First-principles data

- Ca$_6$VO$_8$ in Fm$\bar{3}$m, cubic: rev-vdW-DF2+U spin polarisation near the Fermi level 100 %, highest spin magnetic moment among all atomic sites 1.070 Bohr magnetons
- TaMn$_2$Si in Fm$\bar{3}$m, cubic, point defect Zn$_\text{Si}$, 1 out of 8: HSE spin polarisation near the Fermi level -99.83 %, M$_{tot}$ per cell 10 Bohr magnetons
- VWMoRu in F-43m, Cr substituting for V, 1 in 8: r²SCAN spin polarisation near the Fermi level 28.21 %, highest spin magnetic moment among all atomic sites 3.014 Bohr magnetons
- MnPdNiGa in I-4m2, (100) surface, 3.8 Å film: HISS (remark: doubtful) spin polarisation near the Fermi level 13.74 %
- CrRu$_5$Si$_4$ in P4/mmm, tetragonal, neutral point defect V$_\text{Cr}$, supercell of 40 atoms: GGA-PBEsol (remark: not the ground state) spin polarisation near the Fermi level 23.04 %, M$_{tot}$ per cell 3.965 Bohr magnetons, highest spin magnetic moment among all atomic sites 1.454 Bohr magnetons
- MgCoCuO$_3$ in Pmn2$_1$, orthorhombic: r²SCAN (remark: doubtful) spin polarisation near the Fermi level -50.22 %
- Ni2CuAl in R-3m, Si substituting for Al, 12.5% Si: r²SCAN (remark: doubtful: the average over energy may be far from the value at the Fermi level itself, and can even change the other way) spin polarisation near the Fermi level -41.23 %
- Hf$_5$Fe$_4$Cu in P4/mmm, tetragonal, (110) surface plane, 8.7 Å thick film: GGA-PBEsol (remark: doubtful) spin polarisation near the Fermi level -26.27 %
- Fe$_3$Ir in Pmmn, orthorhombic, (100) surface plane, 6.0 Å thick film: MS-PBEl spin polarisation near the Fermi level -19.81 %, highest spin magnetic moment among all atomic sites 2.731 Bohr magnetons
- Ni$_3$Cu$_4$ in I4/mmm, tetragonal, neutral point defect V$_\text{Ni}$ (next to 4 Cu and 8 Ni), supercell of 35 atoms: r²SCAN (remark: doubtful) spin polarisation near the Fermi level -39.19 %, M$_{tot}$ per cell 6.111 Bohr magnetons
- Sr$_3$ScFe$_2$O$_9$ in P$\bar{3}$m1, trigonal, point defect Ba$_\text{Sr}$ (site 2 of 2), 1 out of 9: r²SCAN (remark: doubtful) spin polarisation near the Fermi level 67.16 %
- BaMnPF in P4/nmm, tetragonal: r²SCAN (remark: doubtful: the average over energy may be far from the value at the Fermi level itself, and can even change the other way) spin polarisation near the Fermi level -37.70 %
- Rh$_2$PtNi in P4/mmm, tetragonal, point defect Ir$_\text{Pt}$, 1 out of 8: GGA-PBEsol (remark: doubtful: the average over energy may be far from the value at the Fermi level itself, and can even change the other way) spin polarisation near the Fermi level -15.50 %
- PdNi7 in Fm-3m, Cd substituting for Pd, 1 in 4: optPBE-vdW (remark: doubtful: the average over energy may be far from the value at the Fermi level itself, and can even change the other way) spin polarisation near the Fermi level -59.07 %
- RbFe$_2$Te$_3$ in C222$_1$, orthorhombic, point defect Mn$_\text{Fe}$, 1 out of 8: r²SCAN spin polarisation near the Fermi level 2.53 %, M$_{tot}$ per cell 0.960 Bohr magnetons, highest spin magnetic moment among all atomic sites 4.138 Bohr magnetons
- Ba$_3$Fe$_2$InO$_9$ in P$\bar{3}$m1, trigonal, neutral point defect V$_\text{Fe}$, supercell of 30 atoms: GGA-PBEsol (remark: doubtful) spin polarisation near the Fermi level -30.73 %, M$_{tot}$ per cell 12.06 Bohr magnetons
- MnFeBr4 in R-3m, neutral Br vacancy (next to 3 Fe), 24-atom cell: r²SCAN spin polarisation near the Fermi level -100 %, M$_{tot}$ per cell 35 Bohr magnetons, highest spin magnetic moment among all atomic sites 4.594 Bohr magnetons
- TaNbCo5Ni in P4/mmm, neutral Co vacancy (next to 8 Co and 4 Nb), 32-atom cell: r2SCAN+rVV10 spin polarisation near the Fermi level -59.92 %, highest spin magnetic moment among all atomic sites 0.906 Bohr magnetons
- Hf2ZrVN4 in R3m, Sc substituting for Hf (site 2 of 2), 1 in 8: r²SCAN spin polarisation near the Fermi level 22.94 %, highest spin magnetic moment among all atomic sites 1.714 Bohr magnetons
- Mn$_2$Fe$_3$Pt$_2$Ni$_3$ in P4mm, tetragonal, (110) surface plane, 3.7 Å thick film: r2SCAN+rVV10 (remark: not the ground state; doubtful) spin polarisation near the Fermi level -56.74 %
- RhCo$_8$S$_8$ in I4/mmm, tetragonal, point defect Mn$_\text{Co}$, 1 out of 16: r²SCAN (remark: doubtful) spin polarisation near the Fermi level 1.52 %, M$_{tot}$ per cell 1.801 Bohr magnetons, highest spin magnetic moment among all atomic sites 3.271 Bohr magnetons
- L12 TiPt$_3$, point defect Ru$_\text{Ti}$, 1 out of 8: GGA-PBEsol spin polarisation near the Fermi level -11.75 %, M$_{tot}$ per cell 3.842 Bohr magnetons, highest spin magnetic moment among all atomic sites 2.044 Bohr magnetons
- MnCo$_4$Ga$_3$ in R$\bar{3}$m, rhombohedral: OFR2 (remark: doubtful: the average over energy may be far from the value at the Fermi level itself, and can even change the other way) spin polarisation near the Fermi level 32.37 %
- PtNiCu$_2$ in I$\bar{4}$m2, tetragonal, point defect Co$_\text{Cu}$ (site 1 of 2), 10% Co doping: r²SCAN spin polarisation near the Fermi level -52.35 %, M$_{tot}$ per cell 6.016 Bohr magnetons, highest spin magnetic moment among all atomic sites 2.090 Bohr magnetons
- YFe$_2$BSi in I4mm, tetragonal, (100) surface plane, 5.6 Å thick film: GGA-PBEsol (remark: doubtful) spin polarisation near the Fermi level -35.75 %
- KNa$_2$NiO$_2$ in I4/mmm, tetragonal: GGA-PBEsol spin polarisation near the Fermi level -97.56 %, highest spin magnetic moment among all atomic sites 0.728 Bohr magnetons
- MnRh$_2$Ga in Fm$\bar{3}$m, cubic, (110) surface plane, 6.3 Å thick film: HISS (remark: doubtful) spin polarisation near the Fermi level -30.55 %
- Co$_4$ZnGa$_3$ in P4/mmm, tetragonal, neutral point defect V$_\text{Co}$ (next to 8 Ga), supercell of 32 atoms: GGA-PBEsol spin polarisation near the Fermi level 0.59 %, highest spin magnetic moment among all atomic sites 0.247 Bohr magnetons
- RhCo in I4$_1$/amd, tetragonal, (110) surface plane, 5.1 Å thick film: GGA-PBEsol (remark: doubtful) spin polarisation near the Fermi level -11.20 %
- thulium monosulfide in Fm$\bar{3}$m, cubic, (001) surface plane, 5.5 Å thick film: r²SCAN spin polarisation near the Fermi level -88.34 %, highest spin magnetic moment among all atomic sites 1.345 Bohr magnetons
- CrCo$_4$Ga$_3$ in P4/mmm, tetragonal: GGA-PBEsol (remark: doubtful: the average over energy may be far from the value at the Fermi level itself, and can even change the other way) spin polarisation near the Fermi level 44.08 %
- RuCoCu$_2$Al$_5$ in Imm2, orthorhombic, (010) surface plane, 12.3 Å thick film: GGA-PBEsol (remark: doubtful) spin polarisation near the Fermi level -5.15 %